Calculated properties

Task: estimate the r2SCAN+rVV10 result for the etch step (*O)3Ti(OH) + HF(g) → (*O)3TiF + H2O(g) (HF replacing OH; Ti in place of the reacting Si atom) on α-cristobalite SiO2(101) with 4.9 single silanols per nm² (1.63 nm² cell).
Answer: energy of the highest occupied state of the initial slab, referenced to vacuum -8.31 eV, E_LUMO − E_vac of the slab before reaction -3.31 eV, vacuum-referenced energy of the slab's highest occupied state after reaction and desorption of any volatile product -8.25 eV and slab LUMO energy vs. vacuum after reaction, with any gas-phase product removed -3.29 eV

Task: estimate the r2SCAN+rVV10 result for the etch step (*Si)GeH2Cl → *SiH + GeHCl(g) (GeHCl leaving) on H/Si(111) at a coverage of one H on every top-layer Si atom (lateral cell size: 1.15 nm²) (remark: its k-points omit Γ, so the gap may be too wide).
Answer: energy of the highest occupied state of the initial slab, referenced to vacuum -5.34 eV, E_LUMO − E_vac of the slab before reaction -3.91 eV, vacuum-referenced energy of the slab's highest occupied state after reaction and desorption of any volatile product -5.05 eV and slab LUMO energy vs. vacuum after reaction, with any gas-phase product removed -3.62 eV